Simulation summary

Crystal & Space group & Theory & Result & measured \\
\hline
TiCu3 & P63/mmc & MACE-MPA-0 (machine-learned potential) & Voigt–Reuss–Hill shear modulus 40.58 GPa; Young's modulus E in the Hill approximation 110.2 GPa; C$_{11}$ 171.3 GPa; C$_{12}$ 113.5 GPa; C$_{13}$ 88.27 GPa; C$_{33}$ 241.7 GPa & - \\
Ba$_2$SrIn$_2$As$_2$P$_2$ & Cm & GGA-PBEsol & Voigt–Reuss–Hill shear modulus 22.52 GPa; Young's modulus E in the Hill approximation 57.37 GPa; max. Γ phonon freq. (computed cell) 286.3 cm⁻¹; mixing energy relative to Ba$_2$SrIn$_2$As$_4$ and Ba$_2$SrIn$_2$P$_4$ in the C2/m structure 3.929 meV atom⁻¹; polycrystalline Poisson's ratio ν (Hill average) 0.274; polycrystalline P-wave velocity 3.703 km s⁻¹ & - \\
Al5P2AsSb2 & I-4m2 & PET-MAD-S 1.6 (machine-learned potential) & Voigt–Reuss–Hill shear modulus 36.87 GPa; Young's modulus E in the Hill approximation 92.86 GPa; C$_{11}$ 118.0 GPa; C$_{12}$ 26.92 GPa; C$_{13}$ 47.47 GPa; C$_{33}$ 98.66 GPa & - \\
tantalum pentoxide (Ta$_2$O$_5$) & C2/m & r²SCAN & Voigt–Reuss–Hill shear modulus 26.12 GPa; Young's modulus E in the Hill approximation 69.56 GPa; polycrystalline Poisson's ratio ν (Hill average) 0.331; polycrystalline P-wave velocity 4.156 km s⁻¹; polycrystalline transverse sound velocity 2.087 km s⁻¹ & Ta2O5 (phase not stated): shear modulus 58 GPa (effective C44 of textured sputtered film, surface acoustic waves), Young's modulus 133 GPa (film, dual ion beam sputtered), Poisson's ratio 0.29 (film), longitudinal speed of sound 4.8 km/s (textured polycrystalline sputtered film), transverse speed of sound 2.6 km/s (textured sputtered film, surface acoustic waves) \\
MgCdPb$_2$N$_4$ & I$\bar{4}$ & SevenNet-l3i5 (machine-learned potential) & Voigt–Reuss–Hill shear modulus 32.94 GPa; Young's modulus E in the Hill approximation 89.11 GPa; C$_{11}$ 123.8 GPa; C$_{12}$ 88.23 GPa; C$_{13}$ 88.60 GPa; C$_{33}$ 128.7 GPa & - \\
ZrTi$_2$Pt$_3$Si$_3$ & P3m1 & PET-OMat-S (machine-learned potential) & Voigt–Reuss–Hill shear modulus 68.76 GPa; Young's modulus E in the Hill approximation 180.1 GPa; C$_{11}$ 257.5 GPa; C$_{12}$ 110.3 GPa; C$_{13}$ 104.5 GPa; C$_{33}$ 263.5 GPa & - \\
Sr$_2$Ca$_2$SiGeO$_8$ & C2 & MACE-MPA-0 (machine-learned potential) & Voigt–Reuss–Hill shear modulus 38.24 GPa; Young's modulus E in the Hill approximation 99.75 GPa; max. Γ phonon freq. (computed cell) 855.9 cm⁻¹; mixing energy relative to Sr$_4$SiGeO$_8$ and Ca$_4$SiGeO$_8$ in the F222 structure 1.897 meV atom⁻¹; polycrystalline Poisson's ratio ν (Hill average) 0.304; polycrystalline P-wave velocity 5.959 km s⁻¹ & - \\
CoPtSi$_4$ & R$\bar{3}$m & PET-OMat-S (machine-learned potential) & Voigt–Reuss–Hill shear modulus 47.40 GPa; Young's modulus E in the Hill approximation 129.7 GPa; C$_{11}$ 232.8 GPa; C$_{12}$ 124.8 GPa; C$_{13}$ 134.3 GPa; C$_{33}$ 217.6 GPa & - \\
Zn$_2$Al$_2$S$_2$Se$_3$ & P$\bar{3}$m1 & LDA & Voigt–Reuss–Hill shear modulus 23.52 GPa; Young's modulus E in the Hill approximation 59.99 GPa; C$_{11}$ 117.1 GPa; C$_{12}$ 41.99 GPa; C$_{13}$ 15.58 GPa & - \\
BTaO$_4$ & F$\bar{4}$3m & LDA+U & Voigt–Reuss–Hill shear modulus 37.68 GPa; Young's modulus E in the Hill approximation 104.2 GPa; polycrystalline Poisson's ratio ν (Hill average) 0.383; polycrystalline P-wave velocity 7.087 km s⁻¹; polycrystalline transverse sound velocity 3.088 km s⁻¹ & - \\
Pb4ZnTeSe4 & I4/m & PET-OMAD-S (machine-learned potential) & Voigt–Reuss–Hill shear modulus 11.82 GPa; Young's modulus E in the Hill approximation 32.57 GPa; C$_{11}$ 86.18 GPa; C$_{12}$ 35.28 GPa; C$_{13}$ 11.53 GPa; C$_{33}$ 111.7 GPa & - \\
Ca$_2$IrCuN$_2$ & Pmmm & PET-OMat-S (machine-learned potential) & Voigt–Reuss–Hill shear modulus 49.47 GPa; Young's modulus E in the Hill approximation 128.0 GPa; polycrystalline Poisson's ratio ν (Hill average) 0.294; polycrystalline P-wave velocity 5.234 km s⁻¹; polycrystalline transverse sound velocity 2.826 km s⁻¹; Θ$_D$ (elastic) 370.7 K & - \\